Computed values

* LiCo5S8 in F-43m: r²SCAN Co–S nearest-neighbor distance 2.22 angstrom, Li–S nearest-neighbor distance 2.31 angstrom
* Ge₄Sb₂Te₇ in #166: r²SCAN+rVV10 Ge–Te nearest-neighbor distance 2.96 angstrom, Sb–Te nearest-neighbor distance 2.98 angstrom
* InNbF₆ in #225: r²SCAN Nb–F nearest-neighbor distance 1.91 angstrom, In–F nearest-neighbor distance 2.77 angstrom
* tetragonal Zn₃P₂: r²SCAN Zn–P nearest-neighbor distance 2.32 angstrom
* Rb₂LiDyBr₆ in #225: r²SCAN+rVV10 Li–Br nearest-neighbor distance 2.67 angstrom, Dy–Br nearest-neighbor distance 2.76 angstrom, Rb–Br nearest-neighbor distance 3.84 angstrom
* SrTiGeO₅ in #14: r²SCAN Ge–O nearest-neighbor distance 1.76 angstrom, Ti–O nearest-neighbor distance 1.80 angstrom, Sr–O nearest-neighbor distance 2.45 angstrom
* LiGeBO₄ in #82: r²SCAN B–O nearest-neighbor distance 1.47 angstrom, Ge–O nearest-neighbor distance 1.76 angstrom, Li–O nearest-neighbor distance 1.99 angstrom
* double perovskite Ba₂YBiO₆ in #225: r²SCAN Bi–O nearest-neighbor distance 2.09 angstrom, Y–O nearest-neighbor distance 2.21 angstrom, Ba–O nearest-neighbor distance 3.04 angstrom